Formula; Space group; System; Theory; Remark; Result
the reaction TiH(CH3)Cl2* + H* → Ti(CH3)Cl2* + H2* on Al-terminated Al3Ti(110); -; -; RPBE//rev-vdW-DF2; this method puts whole depositions too far uphill; energy change of the surface reaction, each species adsorbed on its own 0.39 eV
reaction of H2O2 with SiH(OH)(GeH3)2 in water to give H2O and SiH(OH)(GeH3)(OGeH3); -; un-ionized molecules at 1 M in pure water, without explicit solvation; PBE0-D3(BJ)/SMD//B3LYP-D4; checked against only a few measurements; ΔG_rxn at 25 °C -433.3 kJ mol⁻¹
individual Ru atom on a free-standing 1H-MoS2 membrane with a defect cut from its upper face by removing one Mo and three S atoms bonded to it; -; adsorption site on approach from below; r2SCAN+rVV10; this method missed its lab check; height relative to the layer mid-plane (negative below) -0.76 Å
wurtzite Al0.67Sc0.33N doped with 16.7% B on the cation sites; -; (0001) film, equibiaxial strain -1%, one SQS realization (Al24Sc16B8N48), lowest unconstrained path found for polarization switching in 48 f.u.; r2SCAN+rVV10; not checked against measurements; polarization reversal barrier 48.4 meV per formula unit
the aqueous oxidation of the Si-H bond of Si(SiH3)2(OH)-H (a cluster model of silicon) by H2O2; -; 3 further explicit waters, etchant at 1 mol/L, multistep oxidation; r2SCAN-D4/SMD//B3LYP-D4; this method missed its lab check; "free energy of activation ΔG_act (25 °C, max. rise from reactants or any prior minimum) 72.4 kJ mol⁻¹; log10(k_Eyring/s⁻¹) per bond at 25 °C with 1 mol/L etchant 0.1"
Si•(Si₂O) dangling bond near the SiO2/Si0.75Ge0.25(001) interface with the Si0.75Ge0.25 held to the Si in-plane lattice; -; 0.7 Å into the Si0.75Ge0.25 from interface 2, total charge 0, reaction: Si-H → H in one of that atom's back bonds; r2SCAN + harmonic transition-state theory; "one path at one site in one model; only H's modes are counted, with one too many at the saddle; no tunnelling; the same calculation in HSE06 missed its lab check"; "KIE (k_H/k_D) of the forward reaction at 125 °C 1.4; KIE (k_H/k_D) of the forward reaction at 400 °C 1.2"
pair of neutral Li and Hg atoms in vacuum; -; lowest-energy electronic state found; scalar-relativistic r2SCAN; -; HOMO level at 2.6 Å separation -3.07 eV
amorphous Si3N4 with 4.3 NH2 and 4.3 NH per 100 Å² of surface; -; "H2O adsorbed on a full inhibitor layer of CF3COOH (bound by CF3COOH + NH2* → C2O2F3* + NH3; 3.4 per nm²), surface cell area 1.16 nm², p = 10 Pa"; transition-state theory on optB88-vdW//r2SCAN+rVV10; "r2SCAN+rVV10 missed its lab check on layers' densities and losses; one patch of a glass that a learned potential made; the slab has a lower form"; log₁₀ of the equilibrium fractional surface coverage of the undissociated molecule at 250 °C, reactions excluded -5.4
bare, unpassivated (0001) surface of the α polymorph of Al2O3; -; "C atom (bonded to H, C and S; C-C 1.39 Å, C-S 1.70 Å) of intact adsorbed thiophene, at a coverage of 0.73/nm²"; r2SCAN on r2SCAN+rVV10 geometries; -; "ground-state partial charge on C from Bader analysis -0.36 e; final-state Bader charge of C, including the core-hole charge -1.29 e; change in adsorbate Bader electron population from the ground state to the core-hole state (overestimates electron transfer) 0.15"
the asymmetric 44.4° grain boundary (1 -11 5)/(-1 -1 1) (Σ21) in L12 Al3Sc; -; -; r2SCAN meta-GGA; -; "area-normalized excess volume 0.40 Å; shortest Al–Al interatomic distance 2.47 Å; d_min(Al-Sc) 2.68 Å; shortest Sc–Sc interatomic distance 3.13 Å"
the gas-phase dissociation Nb(OH)3 → Nb(OH)2 + OH; -; -; ωB97M-V//ωB97X-D3(BJ); "not checked against measurements; a ground state's spin is unsure"; energy required to break the bond at T = 0 K 4.62 eV
argutite (germanium(IV) oxide); -; Cu-on-Ge substitution (CuGe), most stable geometry for each charge state; HSE06 hybrid DFT; not checked against measurements; "(0/-1) acceptor level above the valence band 0.35 eV; pressure coefficient of the energy separation from the VBM up to the (0/-1) level -6 meV/GPa; d(E_C − E_T)/dp, 0/-1 level 59 meV/GPa"
Si(100)-p(2×2) (clean, buckled dimers); -; "C atom (bonded to 3 H and B; one of 3 alike) of intact adsorbed BMe3, at a coverage of 0.85/nm²"; r2SCAN on r2SCAN+rVV10 geometries; at best metastable, as a reacted form is lower; "ground-state partial charge on C from Bader analysis -0.59 e; final-state Bader charge of C, including the core-hole charge -1.31 e; change in adsorbate Bader electron population from the ground state to the core-hole state (overestimates electron transfer) 0.28; difference between the highest and lowest initial-state C 1s shifts of like atoms 0.29 eV"
gaseous SiO; -; at 10 Pa with 100 Pa N2 as the bath gas; unimolecular rate theory on CCSD(T)//PBE0-D3(BJ); the same calculation in ωB97M-V missed its lab check on main-group rates; "log10 of an upper bound on the total one-step unimolecular decomposition rate in s⁻¹ at 100 °C -101.6; log10 of an upper bound on the total one-step unimolecular decomposition rate in s⁻¹ at 200 °C -78.7; log10 of an upper bound on the total one-step unimolecular decomposition rate in s⁻¹ at 300 °C -63.8; log10 of an upper bound on the total one-step unimolecular decomposition rate in s⁻¹ at 400 °C -53.3"
wurtzite Al0.83Sc0.17N doped with 2.08% Lu on the cation sites; -; 0 GPa, Al39Sc8LuN48 quasirandom supercell, single configuration; HSE06 hybrid DFT; -; "κ_⊥ (static, perpendicular to c, fixed strain) 8.60; κ_33 (static, fixed strain) 10.88"
a Ge dangling bond (backed by three Ge) near the interface of GeO2 on Ge(001); -; 1.5 Å into the Ge from interface 2, total charge 0, reaction: Ge• + HF → Ge-F + H; HISS; "one path at one site in one model; the released atom ends up bonded, not free; the reactants have a lower arrangement; not checked against measurements"; formation energy of the initial state from the neutral dangling bond and gas-phase HF 0.08 eV
pristine Ru(0001); -; ordered monolayer of the alcohol C8H18O (R-OH → RO* + ½ H2, R = octyl), Γ = 4.54 molecules nm⁻², 2/cell; rev-vdW-DF2; "this kind of calculation missed its lab check; such changes were mostly too negative"; overlayer-induced change in work function ΔW -1.71 eV
4H-SiC; P63mc; Mg on Si's site, 4H polytype, quasi-cubic (k) Si site, charge -2, no free-carrier scattering, 1e20 defects/cm³; HSE06 (partly with r2SCAN force constants) + T-matrix and Boltzmann transport; "the same calculation in r2SCAN missed its lab check on dopants that give free carriers; the defect's scattering is probably a little low"; "lattice thermal conductivity perpendicular to the c axis at 300 K 336 W/(m·K); lattice contribution to the thermal conductivity in the c direction at 300 K 286 W/(m·K)"
reaction Mo(CH2CHCH2)Cp(CO)2* → Mo(CH2CHCH)Cp(CO)2* + H* on Mo(110) precovered with 1.7 (Cp) per nm²; -; A = 1.75 nm²; harmonic transition-state theory on RPBE//rev-vdW-DF2; "no saddle, as the path falls straight to the products; may be too fast, as any rise to the separated fragments isn't counted"; log10 of the unblocked reaction probability per gas-surface encounter at 300 °C (no blocking by the layer) 0.0
loss of CO from CoI(CO)3 to give CoI(CO)2 in the gas phase; -; -; ωB97M-V//ωB97X-D3(BJ); "not checked against measurements; a ground state's spin is unsure"; energy required to break the bond at T = 0 K 0.85 eV
IGZO (ZnInGaO4); R3m, rhombohedral; Li-on-Ga substitution (LiGa), ordered approximant, net defect charge -2 e; DFT (PBEsol); its small supercell probably lowers the symmetry; "on-site force constant of Li along the softest direction 2.8 eV/Å²; on-site IFC of Li (intermediate axis) 4.5 eV/Å²; maximum principal value of the onsite force-constant tensor Φ_ii of the lithium atom 4.6 eV/Å²"
CH3NCH2 on the Al/Ni-terminated (110) surface of NiAl; -; -; optB88-vdW//rev-vdW-DF2; the same calculation in rev-vdW-DF2 missed its lab check on binding energies; "Gibbs free energy change on adsorption (harmonic) at 200 °C and 10 Pa 0.18 eV; Gibbs free energy change on adsorption (harmonic) at 300 °C and 10 Pa 0.46 eV; Gibbs free energy change on adsorption (harmonic) at 400 °C and 10 Pa 0.73 eV"
amorphous 4:1:1 indium-gallium-zinc oxide; -; "O atom (bonded to 2 In, 1 Ga and 1 Zn; 3.08 Å from the defect) at an O vacancy holding one H (charge -1; as H on metal; the missing O was bonded to 4 In; nearest metals Ga at 1.7 Å, In at 1.7 Å, In at 1.8 Å, In at 3.2 Å and Zn at 3.6 Å)"; LAK on r2SCAN geometries; "such values missed their lab check; a learned potential made the glass; it may ionize in a larger cell; metals trap two of the electrons, and in HSE06 such forms are almost never as stable as charge +1; the sign means little, as η is near 1"; ¹⁷O quadrupole coupling C_Q (eQV_zz/h) 1.18 MHz
cubic yttrium sesquioxide; Ia-3, cubic; B-on-O substitution (BO); r2SCAN with HSE06 band edges; a further charge may be stable; highest thermodynamically stable charge state 5 e